Ta2RuSi2(001) in C2/m (d_slab = 7.9 Å) was studied in DFT-r2SCAN, where its surface energy equals 2.7 J/m2. The (001) surface of Y6CoCu5 in Immm (21.6 Å film) was studied in BEEF-vdW (remark: doubtful: it includes the strain energy of another functional's geometry), where its surface energy equals 1.1 J/m2.